Crystal	Space group	Method	Remark	Enthalpy of mixing ΔH_mix from the P4/mmm end members Ni4AgCuSn2 and Ni4AgCuSb2 [meV atom⁻¹]
tetragonal Ni4AgCuSnSb	I-4m2, #119	PBE	doubtful: it includes the strain energy of another functional's geometry	-7.174